Computed values

formula & space group & theory & reflectance (450 nm) [%] & reflectance (550 nm) [%] & reflectance (633 nm) [%] & reflectance (650 nm) [%] \\
\hline
TaNbInC & P$\bar{6}$m2 & DFT-r2SCAN & 49 & 46 & 46 & 46 \\
BaIr2Ge2 & I4/mmm & DFT-r2SCAN & 43 & 41 & 50 & 52 \\
BaNiSi$_{3}$ & Cmcm & DFT-r2SCAN & 51 & 49 & 54 & 54 \\
CaSc$_{5}$Au$_{6}$ & Immm & DFT-r2SCAN & 30 & 35 & 51 & 53 \\
Pd2InSb & P-6m2 & DFT-r2SCAN & 58 & 58 & 53 & 52 \\
Ni$_{6}$Sn$_{2}$P & P$\bar{6}$2m & DFT-r2SCAN & 52 & 59 & 61 & 61 \\
MgCu$_{6}$Zn$_{6}$ & Immm & DFT-r2SCAN & 73 & 79 & 77 & 77 \\
YMgIn & P6$_{3}$/mmc & DFT-r2SCAN & 62 & 58 & 58 & 57 \\
Y2TiRh5B2 & P4/mbm & DFT-r2SCAN & 47 & 46 & 47 & 48 \\
Ba$_{4}$Cu$_{3}$Ag & Pmm2 & DFT-r2SCAN & 42 & 53 & 60 & 60 \\
ZrZn7 & P4/mmm & DFT-r2SCAN & 65 & 59 & 63 & 63 \\
Ti$_{6}$Sn$_{2}$Si & P$\bar{6}$2m & DFT-r2SCAN & 51 & 45 & 48 & 52 \\